LDA run on 1T-HfSe2 (space group P-3m1), -0.8% uniaxial strain along [11-20] finished: E_strain = 0.722 meV atom⁻¹, uniaxial normal stress (compression negative) = -0.915 GPa
r²SCAN+D4 run on 3C-SiC, [110], [001] shear strain component = +1.5% finished: E_strain = 1.903 meV atom⁻¹, τ = 3.959 GPa
PET-OMat-S (machine-learned potential) run on ordered Ba0.5Ca0.5Mo2O4 (space group Amm2, orthorhombic), uniaxial [001] strain of +3.6%, laterally clamped (remark: doubtful: it relaxed to a cell whose proportions differ from the given one's by over 8%) finished: E_strain = 11.06 meV atom⁻¹, uniaxial normal stress (compression negative) = 7.121 GPa
vdW-DF3-opt2 run on In4Al2NSbAs4 (space group Pm), +1.5% uniaxial strain along [100] finished: E_strain = 1.255 meV atom⁻¹, uniaxial normal stress (compression negative) = 1.083 GPa
PET-MAD-S 1.6 (machine-learned potential) run on LaAuGa2 (space group R-3m, rhombohedral), under biaxial strain of -1.5% in the (0001) plane finished: E_strain = 5.936 meV atom⁻¹, half-trace of the in-plane stress tensor (compression negative) = -2.963 GPa
r²SCAN+rVV10 run on GaSnSe3 (space group P-31m), +0.75% biaxial strain in the (0001) plane finished: E_strain = 1.196 meV atom⁻¹, half-trace of the in-plane stress tensor (compression negative) = 0.998 GPa
SevenNet-l3i5 (machine-learned potential) run on monoclinic AlNbO4, uniaxial [010] strain of +3%, laterally clamped finished: E_strain = 9.630 meV atom⁻¹, uniaxial normal stress (compression negative) = 8.146 GPa
rev-vdW-DF2 run on rhombohedral Bi2Te3 (space group R-3m, rhombohedral), uniaxial strain ∥ [11-20]: -3% finished: E_strain = 4.814 meV atom⁻¹, uniaxial normal stress (compression negative) = -1.445 GPa
r²SCAN run on chalcopyrite MgSiN2, uniaxial [110] strain of +4.5%, laterally clamped finished: E_strain = 20.72 meV atom⁻¹, uniaxial normal stress (compression negative) = 13.88 GPa
r²SCAN+D4 run on ordered Ga0.4Al0.6As (space group Cm, monoclinic), uniaxial strain ∥ [100]: -2.4% finished: E_strain = 5.673 meV atom⁻¹, uniaxial normal stress (compression negative) = -3.353 GPa
PBEsol run on CdZn2SSe2 (space group Cm, monoclinic), uniaxial [100] strain of +3%, laterally clamped finished: E_strain = 6.893 meV atom⁻¹, uniaxial normal stress (compression negative) = 3.156 GPa
r²SCAN+D3(BJ) run on wurtz-kesterite Ag2ZnSiS4, uniaxial strain ∥ [001]: -2% finished: E_strain = 1.300 meV atom⁻¹, uniaxial normal stress (compression negative) = -0.988 GPa
r²SCAN run on Pb2SnSe2Te (space group P-3m1, trigonal), under biaxial strain of +1.5% in the (10-10) plane finished: E_strain = 3.375 meV atom⁻¹, half-trace of the in-plane stress tensor (compression negative) = 1.167 GPa
PET-MAD-S 1.6 (machine-learned potential) run on ordered Mg0.25Cd0.5Hg0.25Se (space group I-42m, tetragonal), under biaxial strain of +2.4% in the (001) plane finished: E_strain = 4.178 meV atom⁻¹, half-trace of the in-plane stress tensor (compression negative) = 0.964 GPa
SevenNet-l3i5 (machine-learned potential) run on full-Heusler NbFe2Al (space group Fm-3m), +2% biaxial strain in the (110) plane finished: E_strain = 9.680 meV atom⁻¹, half-trace of the in-plane stress tensor (compression negative) = 5.745 GPa
rVV10 run on Ca2CdIBr5 (space group Cm), +2.4% uniaxial strain along [010], other dimensions held finished: E_strain = 2.455 meV atom⁻¹, uniaxial normal stress (compression negative) = 0.980 GPa
LDA run on GaAlAs2 (space group P3m1), +1% biaxial strain in the (0001) plane finished: E_strain = 2.119 meV atom⁻¹, half-trace of the in-plane stress tensor (compression negative) = 1.661 GPa
PBEsol run on CsAgMgTe2 (space group I-4m2, tetragonal), uniaxial strain ∥ [100]: -1.5% finished: E_strain = 1.055 meV atom⁻¹, uniaxial normal stress (compression negative) = -0.692 GPa
LDA run on CdHg3Te4 (space group I-42m), +6.75% shear strain between [001] and [110] finished: E_strain = 10.39 meV atom⁻¹, τ = 1.479 GPa
PET-OMat-S (machine-learned potential) run on ordered AlP0.5As0.5 (space group R-3m, rhombohedral), ε_biax = +2.4% in the (0001) plane, all other strains zero finished: E_strain = 13.04 meV atom⁻¹, half-trace of the in-plane stress tensor (compression negative) = 4.612 GPa
PBEsol run on SC16 GaAs, under biaxial strain of +0.75% in the (111) plane finished: E_strain = 0.970 meV atom⁻¹, half-trace of the in-plane stress tensor (compression negative) = 1.018 GPa
rVV10 run on AgAuS (space group P21/m), -2% biaxial strain in the (100) plane finished: E_strain = 4.083 meV atom⁻¹, half-trace of the in-plane stress tensor (compression negative) = -1.464 GPa
BLYP+D3(BJ) run on cubic BN, under biaxial strain of +1% in the (111) plane finished: E_strain = 3.902 meV atom⁻¹, half-trace of the in-plane stress tensor (compression negative) = 10.10 GPa
EAM (force field) run on TaW4 (space group R-3m), -1% biaxial strain in the (11-20) plane finished: E_strain = 5.251 meV atom⁻¹, half-trace of the in-plane stress tensor (compression negative) = -5.292 GPa
PBEsol run on CsK2RbAu2P2 (space group Pm), +2% biaxial strain in the (001) plane, other dimensions held finished: E_strain = 3.072 meV atom⁻¹, half-trace of the in-plane stress tensor (compression negative) = 0.781 GPa
rVV10 run on α-SnSe, uniaxial strain ∥ [100]: +0.8% finished: E_strain = 0.246 meV atom⁻¹, uniaxial normal stress (compression negative) = 0.339 GPa
r²SCAN run on LiCa2AgBr6 (space group R3, rhombohedral), uniaxial strain ∥ [1-100]: +1.5% finished: E_strain = 0.477 meV atom⁻¹, uniaxial normal stress (compression negative) = 0.353 GPa
r²SCAN+D3(BJ)-ATM run on Hf3S3Se2Te (space group P3m1, trigonal), ε_biax = +2.25% in the (0001) plane, all other strains zero finished: E_strain = 11.17 meV atom⁻¹, half-trace of the in-plane stress tensor (compression negative) = 3.063 GPa
PBEsol run on ScZrTaO6 (space group P42nm, tetragonal), ε_biax = +2.4% in the (001) plane, all other strains zero (remark: doubtful: two programs disagree under PBEsol) finished: E_strain = 17.95 meV atom⁻¹
LDA run on InGaSe2Te (space group Cm, monoclinic), under biaxial strain of -2.25% in the (001) plane finished: E_strain = 9.274 meV atom⁻¹, half-trace of the in-plane stress tensor (compression negative) = -2.468 GPa
PET-OMAD-S (machine-learned potential) run on L12 NbRu3, uniaxial [001] strain of +2%, laterally clamped finished: E_strain = 6.322 meV atom⁻¹, uniaxial normal stress (compression negative) = 7.004 GPa
r²SCAN run on M-YTaO4, uniaxial strain ∥ [100]: +3% finished: E_strain = 5.546 meV atom⁻¹, uniaxial normal stress (compression negative) = 4.272 GPa